Calculated properties

[LAK + Boltzmann transport with a constant mean free path] B2LuRh3 (space group P6/mmm), relaxed using the r2SCAN functional (remark: not checked against measurements): orbital MR (B ⊥ I, Bλ = 100 T nm, three-axis average) = 1.6 %, orbital MR (B ⊥ I, Bλ = 1000 T nm, three-axis average) = 48 %, longitudinal orbital magnetoresistance Δρ/ρ at Bℓ = 100 T nm, averaged over three axes = 0.78 %, longitudinal orbital magnetoresistance Δρ/ρ at Bℓ = 1000 T nm, averaged over three axes = 16 %
[DFT-r2SCAN] an O vacancy with added Cl near the interface of amorphous Al2O3 on amorphous InGaZnO4, 5.1 Å into the amorphous Al2O3 from interface 1 (remark: one site in one model; a nearby site is lower; a lower state of another sort isn't counted; a lower structure may be missing; not checked against measurements): energy released on binding a free Cl atom, with the Fermi level at the valence-band maximum of amorphous InGaZnO4 = 1.44 eV, Cl binding energy with EF at midgap of a-InGaZnO4 (free-atom reference, positive = bound) = 2.20 eV, energy gain on capture of a free Cl atom (positive if bound), Fermi level at the a-InGaZnO4 conduction band minimum = 2.95 eV
[r2SCAN+rVV10//rev-vdW-DF2] CH2C(O)CHCCHC* + O* → CHC(O)CHCCHC* + OH* step on the (0001) surface of Ru (remark: the same calculation in rev-vdW-DF2 missed its lab check): activation energy relative to the separately adsorbed reactants = 2.05 eV
[DFT-r2SCAN] Al3Ni2 (space group P-3m1), Ru-for-Al substitution, 2d Wyckoff site of Al (remark: not checked against measurements): relative formation energy of Ru (most stable site = 0) under extreme Ni-rich conditions, at which a native defect forms at no energy cost = 2.53 eV, relative formation energy of Ru (most stable site = 0) under extreme Al-rich conditions, at which a native defect forms at no energy cost = 3.30 eV, E_f − E_f,min for Ru sites at mid-range chemical potentials = 2.86 eV
[r2SCAN+rVV10] α-cristobalite SiO2 cut along the (101) plane and hydroxylated to 4.9 Q³ Si–OH groups per nm², etch step (*O)2SnF2 + HF(g) + H2O(g) → (*O)SnF3···*OH + H2O(g) (HF adding across the Sn-O back bond, with H2O as the proton's relay; once the site has reacted with 1 HF; Sn in place of the reacting Si atom; the site also has a dative bond to *OH), 1.63 nm² surface cell (remark: not checked against measurements): E(separated products) − E(separated reactants) = -0.89 eV
[scalar-relativistic MP2] free pair of neutral manganese and palladium atoms, energy: CM frame, scattering: classical, potential: repulsive part, state: lowest found (remark: not checked against measurements; less sure, as one determinant describes the pair poorly; far from CCSD(T), as second order isn't enough): σMT(E = 100 eV) = 3.80 Å², σMT(E = 300 eV) = 2.43 Å², σMT(E = 1000 eV) = 1.38 Å², σMT(E = 3000 eV) = 0.736 Å²
[r2SCAN+rVV10] P21/c monoclinic Hf0.5Zr0.5O2 with 6.25% La and 3.12% Ge cation-site substitution and 1.56% compensating O-site vacancies, stress-free, Zr15Hf14La2GeO63 SQS supercell, one configuration (remark: not checked against measurements): BH = 169 GPa, Hill shear modulus, GH = 84 GPa
[transition-state theory on rev-vdW-DF2//r2SCAN+rVV10] clean W(110), (cyclopentadienyl)tris(dimethylamido)hafnium adsorbed on a full inhibitor layer of ethanethiol (bound by EtSH → C2H5S* + ½ H2; 6.1 per nm²), less one molecule per cell,, cell footprint 1.48 nm², gas pressure set to 10 Pa (remark: not checked against measurements; with estimated vibrations): log10 of the equilibrium fractional coverage by the intact molecule at 250 °C, ignoring reactions = -12.9
[LAK ΔSCF on r2SCAN geometries] amorphous In-Ga oxide (In:Ga = 1:5), O atom (neighbours Ga at 1.85 Å (which has 4 O), Ga at 1.92 Å (5 O), Ga at 1.98 Å (5 O)), defect-free, quenched sample 1 (remark: not checked against measurements; a learned potential made the glass): O 1s XPS binding energy shift vs. the mean over O atoms in the defect-free film = -0.24 eV
[harmonic transition-state theory on RPBE//rev-vdW-DF2] the reaction SiClF3* → SiF3* + Cl* on Si-terminated Mo5Si3(110): log10 of the reverse rate constant in s⁻¹ at 300 °C, per site at unit coverages = -1.4, log10 of the reaction probability per gas-surface collision at 300 °C = -12.3
[DFT-r2SCAN] a-In–Ga–Zn–O with cation ratio In:Ga:Zn = 2:2:1, In atom (bonded to 6 O; 3.36 Å from the defect) at interstitial H (charge -1; as H on metal; nearest metals Ga at 1.6 Å, In at 2.5 Å, Zn at 3.3 Å, Zn at 3.3 Å and In at 3.3 Å) (remark: such values missed their lab check, which had only other elements; a learned potential made the glass; usually not the lowest form at this charge; the sign means little, as η is near 1): ¹¹⁵In quadrupole coupling C_Q (eQV_zz/h) = -264 MHz, asymmetry ηQ of the quadrupole coupling tensor = 0.97
[rev-vdW-DF2] an adlayer of OH on Al-terminated γ-TiAl(110), 1.37 nm² cell: eΦ at an adsorbate coverage of 11.0 per nm² = 3.31 eV, average net Bader charge on each adsorbate at 11.0 nm^-2 = -0.88 e, eΦ at an adsorbate coverage of 13.1 per nm² = 3.55 eV, average net Bader charge on each adsorbate at 13.1 nm^-2 = -0.85 e
[RPBE//rev-vdW-DF2] formation of CH* and adsorbed atomic carbon from CHC* on rhodium (111) precovered with I at an areal density of 4.0 at./nm², surface cell area 1.01 nm² (remark: the saddle has no imaginary mode on a rigid slab; the barrier may be too low, as DFT didn't follow the whole path): ETS − EIS, with the adsorbed reactant as initial state = 0.80 eV, Ea of the reverse step, with the products adsorbed apart as the reference = 1.14 eV, change in transition-state energy from the clean surface, with both energies relative to the gas = 0.66 eV
[optB88-vdW//rev-vdW-DF2] C2H6 adsorbed on Mo(110) (remark: the same calculation in rev-vdW-DF2 missed its lab check): adsorption energy, with more negative values meaning stronger binding = -0.30 eV, E_f (vs. CH4(g), H2(g)) = 0.41 eV
[transition-state theory on r2SCAN+rVV10] clean C54-TiSi2(001), HfCl4 adsorbed on a full inhibitor layer of bis(dimethylamino)dimethylsilane (bound by SiMe2(NMe2)2 → SiC4H12N* + C2H6N*; 1.3 per nm²), cell footprint 1.57 nm², gas pressure set to 10 Pa (remark: not checked against measurements; it binds more strongly between the inhibitors; the slab has a lower form; with estimated vibrations): log10 of the equilibrium fractional coverage by the intact molecule at 250 °C, ignoring reactions = -10.2
[rev-vdW-DF2] CH3CH(CH3)NH2* dissociation to CH3CH(CH3)NH* + H* on the NiAl(110) surface exposing both Al and Ni (remark: not checked against measurements): energy of reaction with all species adsorbed separately = 0.14 eV
[optB86b-vdW on r2SCAN geometries] tungsten disilicide (space group I4/mmm), Mg-for-W substitution (remark: not checked against measurements; may not be converged with the cell's size): dissolution energy of Mg with elemental bulk Mg and W as reference states = 2.76 eV
[B2GP-PLYP-D3(BJ)//ωB97X-D3(BJ)] gas-phase dissociative ionization e⁻ + Zr(vinyl)Cl3 → Zr(vinyl)Cl2 + Cl⁺ + 2 e⁻ (remark: not checked against measurements): thermochemical onset at 0 K = 17.85 eV
[r2SCAN on r2SCAN+rVV10 cells] amorphous SiOₓ with x = 1.75 (remark: the glass is a bond-switching model): static dielectric constant = 4.16, electronic dielectric constant = 2.35
[DFT-PBEsol] P42/nmc tetragonal ZrO2, Gd on 12.5% of cation sites, compensating O vacancies on 3.12% of O sites, in-plane lattice fixed to the polar phase's (001) plane at -2% biaxial strain, most stable orientation of this phase, one Zr28Gd4O62 special quasirandom structure (remark: not checked against measurements): minimum pseudocubic lattice parameter = 4.997 Å, intermediate pseudocubic lattice constant = 5.173 Å, largest pseudocubic lattice parameter = 5.177 Å
[scalar-relativistic r2SCAN] an isolated pair of neutral Ca and Cr atoms, lowest electronic state found, spin-unrestricted: ⟨S²⟩ at 1.1 Å = 1.00, ⟨S²⟩ at 1.2 Å = 1.00, ⟨S²⟩ at 1.3 Å = 1.00, ⟨S²⟩ at 1.4 Å = 1.00, ⟨S²⟩ at 1.5 Å = 1.00, ⟨S²⟩ at 1.6 Å = 6.08
[CCSD(T)//ωB97X-D3(BJ)] the gas-phase dissociative ionization e⁻ + GaCl2(OH2) → GaCl2⁺ + H2O + 2 e⁻ (remark: not checked against measurements): thermochemical onset at 0 K = 8.70 eV
[HSE06//r2SCAN+rVV10] Si(111), each top Si atom capped by one H, after adsorption of 2.6 HF nm⁻², reaction HF(g) → HF(surface, split or whole), 1.15 nm² surface cell (remark: r2SCAN+rVV10 missed its lab check on metals; a rebuilt layer, which a real surface needn't reach): average reaction energy from zero to this coverage = -0.93 eV, mean ΔE_rxn from 1.7 nm⁻² up to this coverage = -1.36 eV
[PBEsol + Landauer transport] S occupying Si sites at a symmetric tilt boundary in C11b MoSi2 (boundary plane (112), tilt axis [1-10]), number of solute atoms per unit GB area = 4.89 nm⁻² (remark: the same calculation in r2SCAN missed its lab check on pure metals' clean boundaries; may not be converged; sensitive to the cell, as the crystal has few channels): change in specific resistance relative to the clean grain boundary = -3.8 fΩ m², specific resistance = 9.87 fΩ m², mean electron reflectivity = 58.8 %, Landauer conductance per unit area = 0.05955 ×10¹⁵ S/m²